When LiSrLa3MnO8 (Amm2, orthorhombic) is calculated with spin-polarised G₀W₀@r²SCAN (with PBEsol+U's spin-orbit coupling added), the CBM spin splitting (G0W0+SOC, r²SCAN starting point) is 0.00 eV, the spin–orbit-corrected G₀W₀(r²SCAN) bandgap is 3.90 eV and the position of the lowest empty d state relative to the CBM from r²SCAN-based G₀W₀ with spin-orbit coupling is 0.00 eV.